| Crystal | Symmetry | Method | Result |
|---|---|---|---|
| tetragonal CaCu2As2 | I4/mmm, No. 139 | r²SCAN | atomic volume 17.8 Å^3/atom |
| tetragonal NbMnPd6 | P4/mmm, No. 123 | r²SCAN | bulk modulus 183 GPa |